[DFT-HSE06] Si_C defect near the SiO2/4H-SiC interface, polar-face model 3, 0.5 Å into the 4H-SiC from interface 2, the C face, (000-1), of 4H-SiC against SiO2, at a site bonded to 4 Si, Fermi level at the VBM of 4H-SiC, against Si and graphite (remark: one site in one model; not converged with the cell's size; not checked against measurements): formation energy (charge +2) = 2.88 eV
[RPBE//rev-vdW-DF2] reaction Ni(tmeda)Cl2* → NiCl2* + tmeda* on Al/Ni-terminated NiAl(110) precovered with 6.1 Cl per nm², 1.64 nm² cell, tmeda: tetramethylethylenediamine (remark: the barrier may be too high, as the path starts above the reactants' lowest state; the search may have missed a lower arrangement of the layer; the path may rise further; only an estimate, as no saddle converged; may be bound too weakly, as this method favours another spin): activation barrier from the adsorbed reactant = 1.37 eV
[DFT-HSE06] O vacancy with added 2 F near the interface of HfO2/SiO2 on Si(001), 0.1 Å inside the amorphous SiO2 layer from interface 1, the top (001) Si face (remark: one site in one model; shallow levels aren't counted): stable charge across the gap of Si = 0.00 e
[r2SCAN on HSE06 geometries] monoclinic hafnium oxide, substitutional Nb impurity at the Hf site complexed with a substitutional Zr impurity at the Hf site, charge -1, spin 1, about C1 symmetry, nucleus: O with 3 Hf at 2.12 to 2.23 Å and 1 Nb at 2.22 Å, 2.22 Å from the atom with the most spin (remark: in a test radical the isotropic part was over 25% off the all-electron value): isotropic ¹⁷O hyperfine coupling a = -2.21 MHz, axial ¹⁷O hyperfine coupling b (A∥ = a + 2b) = -2.15 MHz
[r2SCAN+rVV10 with HSE06 band edges + a hydrogenic model with r2SCAN's band mass] rhombohedral antimony telluride, K interstitial, growth conditions chosen to minimise the dopant's formation energy, K chemical potential -2 eV referenced to the element (remark: an unsure finite-size correction; a lower state may be missing; not converged with the cell's size; not checked against measurements): formation energy with Fermi level at valence band top (charge 0) = 1.75 eV
[DFT-r2SCAN] amorphous indium gallium zinc oxide with an atomic ratio of In:Ga:Zn = 5:1:6, Zn atom (neighbours O at 1.90, 1.93 and 1.94 Å; nearest metal In at 2.75 Å; 1.9 Å from the defect) at an O vacancy holding one H (charge 0; as H on metal; the missing O was bonded to 2 In and 2 Zn; nearest metals Zn at 1.9 Å, In at 2.0 Å, In at 2.0 Å, Zn at 2.3 Å and Zn at 3.1 Å) (remark: not checked against measurements; a learned potential made the glass; it may ionize in a larger cell; the isotropic part lacks core polarization; this form is never the stable one in HSE06): isotropic ⁶⁷Zn hyperfine coupling = 143 MHz, principal ⁶⁷Zn hyperfine value (smallest in size) = 134 MHz, principal ⁶⁷Zn hyperfine value (middle in size) = 135 MHz, principal ⁶⁷Zn hyperfine value (largest in size) = 161 MHz
[B3LYP-D4/C-PCM] Si-C bond-breaking step in wet etching of low-k SiCOH (modeled by the Si(OH)3-CH3 cluster) by aqueous OH⁻, 1 M etchant, 6 more waters treated explicitly, associative channel (remark: this method missed its lab check; B3LYP-D4 and ωB97M-V disagree, so the saddle may be misplaced): Gibbs energy rise at 25 °C (between the two points that set ωB97M-V's barrier) = 172.0 kJ/mol
[DFT-PBEsol] Ta in Im-3m, Mo on Ta's site at the ⟨100⟩ edge dislocation, Burgers vector ⟨100⟩, line along ⟨011⟩, glide plane (011), one defect per 9.3 Å of line: distance from Mo to its nearest atom (in the bulk) = 2.79 Å, Löwdin charge of Mo (in the bulk) = 0.08 e
[PBEsol on HSE06 geometries] zinc-blende SiGe in F-43m, P on Ge's site next to interstitial O, an ordered alloy, charge 0, spin 1/2, about Cs symmetry, nucleus: Si with 1 P at 2.32 Å and 3 Ge at 2.37 to 2.41 Å, 2.32 Å from the atom with the most spin, mean of 2 alike (remark: this charge is never the stable one; probably depends on the cell's size; sensitive to the k-mesh): net spin on the atom (in its Voronoi cell) = 0.051 electrons
[r2SCAN+rVV10] P21/c ZrO2, lattice-matched to the polar phase's (011) plane under -3% biaxial strain, in its own preferred orientation by energy (remark: not checked against measurements): energy relative to the polar Pca21 film = -84.4 meV per formula unit
[DFT-r2SCAN] diffusion of the pair of substitutional Sb and a vacancy on Si sites along the coherent interface of C54 TiSi2(001) with O-terminated α-quartz SiO2(0001), 1:1 surface cell match, 0.1° rotation, SiO2 strained by -2.9% and -3.4%, a < b < c setting (remark: this method missed its lab check; an idealized interface): segregation energy from the same defect in bulk TiSi2 (negative if bound) = -2.71 eV
[DFT-r2SCAN] amorphous In-Ga-Zn oxide (In:Ga:Zn = 5:1:3), O atom (bonded to 3 In; 3.56 Å from the defect) at an O vacancy holding one H (charge -1; as H on metal; the missing O was bonded to 2 In and 2 Zn; nearest metals In at 1.7 Å, In at 2.0 Å, Zn at 2.3 Å, Zn at 2.9 Å and Ga at 3.6 Å) (remark: not checked against measurements; a learned potential made the glass; it may ionize in a larger cell; metals trap two of the electrons, and in HSE06 such forms are almost never as stable as charge +1; without the cell's charged background, about 0.2 eV higher per unit of positive charge; with the core hole its sign may differ): initial-state O 1s binding-energy shift (relative to its element's mean in the defect-free film) = -0.75 eV, initial-state O 1s binding-energy shift (relative to the same atom without the defect) = -0.22 eV